Computed values

double perovskite PtZnLa2O6, (010) surface plane, 5.7 Å thick layer by r²SCAN → work function 5.12 eV
AlCuRh14 (space group P4/mmm), neutral rhodium vacancy (V(Rh)) (site 2 of 5), vs. pure elements, 32 atoms/cell by HSE (remark: doubtful: it includes the strain energy of another functional's geometry) → defect formation energy 2.45 eV
FeB (space group Cmcm), (100) surface plane, 5.7 Å thick layer by r²SCAN → net moment 0.98 μB/atom
CdMg2Se2Te (space group Cm), zinc replacing cadmium (Zn(Cd)), 1/6 substitution by PET-MAD-S 1.6 (machine-learned potential) → substitution energy 0.01 eV